Simulation summary

According to PBEsol on HSE06 geometries, a Se substitutional paired with a S substitutional in diamond cubic elemental silicon [Fd-3m] (spin-1/2 defect with charge +1 in a roughly C_3v configuration) (remark: probably depends on the cell's size; sensitive to the k-mesh) has a net spin magnetization summed over all S sites of 0.02 electrons, a net spin magnetization summed over all Se sites of 0.02 electrons and a net spin magnetization summed over all Si sites of 0.96 electrons.